Q: What does HISS give for interstitial O near the interface of orthorhombic Hf0.5Zr0.5O2(100) on amorphous Al2O3 (0.6 Å into the orthorhombic Hf0.5Zr0.5O2 from interface 1, bonded to 1 Hf + 1 O + 1 Zr at charge 0, bonded to 2 Al + 1 Hf + 1 Zr at charge -2, Fermi level at the VBM of orthorhombic Hf0.5Zr0.5O2, against O2 molecules) (remark: one site in one model; the defect moves or rebonds away from this site; its depth differs with its charge; not checked against measurements)?
A: The defect formation energy in charge state -2 is 7.30 eV.

Task: estimate the r²SCAN+rVV10//rev-vdW-DF2 result for O atom adsorbed on Rh(211) at an O precoverage of 5.6 nm⁻² (1.78 nm² cell) (remark: the same calculation in rev-vdW-DF2 missed its lab check on clean surfaces; the layer rearranges into a higher form than its reference, and a lower one may exist; the slab's lower magnetic state isn't used).
Answer: ΔE_form (ref. H2O(g) and H2(g)) 0.80 eV